Task: estimate the HISS result for a missing O atom near the interface of SiO2 on a relaxed Si0.5Ge0.5(001) substrate (3.1 Å into the amorphous SiO2 from interface 1, at a site bonded to 2 Si) (remark: one site in one model; shallow levels aren't counted).
Answer: stable charge across the gap of Si0.5Ge0.5 0.00 e